Calculated properties

hexagonal Y2PtSi3 [#191] was studied in vdW-DF3-opt2, where its density of states N(E) averaged over approximately E_F ± 0.4 eV equals 0.343 states/eV per atom.
rhombohedral Fe4CoGe2 [#166] was studied in DFT (r2SCAN), where its density of states N(E) averaged over approximately E_F ± 0.4 eV equals 0.566 states/eV per atom, its DOS spin polarization near E_F equals -35.49 % and its largest local magnetic moment (spin contribution) equals 2.760 Bohr magnetons.
Within HSEsol, Pt substituting for Pd (Pt_Pd) (next to 4 Ag, 2 Nb and 6 Pd) in tetragonal NbPd5Ag2 [#139] (1 out of 20) is found to have a density of states N(E) averaged over approximately E_F ± 0.4 eV of 0.336 states/eV per atom.
Within DFT (PBEsol), hcp Ru [P63/mmc] is found to have a density of states N(E) averaged over approximately E_F ± 0.4 eV of 0.767 states/eV per atom.
N substituting for S (N_S) (site 3 of 5) in trigonal NbW3S5Te3 [#156] (1 out of 15) was studied in rev-vdW-DF2 (remark: doubtful), where its density of states N(E) averaged over approximately E_F ± 0.4 eV equals 0.374 states/eV per atom.
Within hybrid DFT (HSE06), tetragonal MgPt5Ga [#123] is found to have a density of states N(E) averaged over approximately E_F ± 0.4 eV of 0.552 states/eV per atom.
Within DFT (r2SCAN), Sb substituting for Sn (Sb_Sn) in trigonal Zr6PdSn2 [#157] (1 out of 6) is found to have a density of states N(E) averaged over approximately E_F ± 0.4 eV of 0.877 states/eV per atom.
A neutral In monovacancy (V_In) (site 3 of 3) in orthorhombic LaRh6In5 [#65] (36-atom supercell) was studied in DFT (PBEsol), where its density of states N(E) averaged over approximately E_F ± 0.4 eV equals 0.380 states/eV per atom.
W substituting for Ta (W_Ta) (site 3 of 3) in trigonal Ta3Nb5C6Si2 [#156] (dopant: W, 16.7%) was studied in r²SCAN-L, where its density of states N(E) averaged over approximately E_F ± 0.4 eV equals 0.403 states/eV per atom.
Within mBEEF, monoclinic Mg4Ce2PtNi [#6] (remark: doubtful: the average over energy may be far from the value at the Fermi level itself, and can even change the other way) is found to have a density of states N(E) averaged over approximately E_F ± 0.4 eV of 1.082 states/eV per atom and a DOS spin polarization near E_F of 49.27 %.
As substituting for Te (As_Te) (site 3 of 3) in a sheet of HfZr2Se3Te3 (1 out of 9) was studied in optB88-vdW, where its density of states N(E) averaged over approximately E_F ± 0.4 eV equals 0.176 states/eV per atom.
hexagonal HoFe3BC [#194] was studied in hybrid DFT (HSE06), where its density of states N(E) averaged over approximately E_F ± 0.4 eV equals 0.559 states/eV per atom, its DOS spin polarization near E_F equals -47.54 % and its largest local magnetic moment (spin contribution) equals 3.326 Bohr magnetons.
A neutral Zr monovacancy (V_Zr) in tetragonal MgZr4N5 [#87] (30-atom supercell) was studied in MS0, where its density of states N(E) averaged over approximately E_F ± 0.4 eV equals 0.176 states/eV per atom.
A neutral Pt monovacancy (V_Pt) (site 4 of 4) in triclinic Ca3LaPt8 [#1] (36-atom supercell) was studied in TASK, where its density of states N(E) averaged over approximately E_F ± 0.4 eV equals 0.515 states/eV per atom.
Within MS-PBEl, cubic silver orthoarsenate [#218] is found to have a density of states N(E) averaged over approximately E_F ± 0.4 eV of 0.311 states/eV per atom.
Hg substituting for Ga (Hg_Ga) in hexagonal ScAuGa [#187] (1 out of 12) was studied in AM05, where its density of states N(E) averaged over approximately E_F ± 0.4 eV equals 0.521 states/eV per atom.